Simulation summary

Crystal & Case & Functional & Remark & Ionization potential [eV] \\
\hline
WSSe & 2D sheet & r2SCAN & doubtful & 5.93 \\
Zn$_2$PBr & 2D sheet, parallel bilayer, Br-on-Br stacking & RPBE & doubtful & 4.22 \\
tungsten(IV) sulfide (WS$_2$) & 2D sheet, parallel bilayer, S-on-S stacking & HSEsol & - & 5.96 \\
gallium monoselenide (GaSe) & 2D sheet & LDA & - & 6.06 \\